ReO3-type calcium hexafluorozirconate
functional: HSE
computed direct band gap: 9.26 eV

Sc2KF7 (Cmmm)
functional: HSE
ε_∞: 2.17
wavenumber of the lowest optical phonon at the Γ point: 83 1/cm
highest optical phonon frequency for q → 0 including the nonanalytic term: 639 1/cm